Cd2 S3 Se1 Si1 in P1, triclinic
functional: hybrid DFT (HSE06)
mean atomic volume: 24.4 Å³ per atom

Ba3 Ga4 Si4 Sr1 in P-6m2, hexagonal
functional: PET-MAD-S 1.6 (machine-learned potential)
mean atomic volume: 25.7 Å³ per atom